Calculated properties

According to DFT-PBEsol, Be3Cd2Zn2S7 [R3m] has an elastic stiffness c13 of 48.62 GPa, an elastic stiffness c33 of 168.5 GPa, an elastic stiffness c44 of 29.08 GPa, a Hill-averaged Poisson ratio of 0.309, a longitudinal sound speed in the polycrystalline material of 5.550 km/s and an aggregate shear-wave velocity V_S of 2.920 km/s.

According to DFT-HSE06, SrIrZn2 [R3m] has an elastic stiffness c13 of 22.44 GPa, an elastic stiffness c33 of 87.99 GPa, an elastic stiffness c44 of 12.85 GPa, a Hill-averaged Poisson ratio of 0.337, a longitudinal sound speed in the polycrystalline material of 3.530 km/s and an aggregate shear-wave velocity V_S of 1.749 km/s.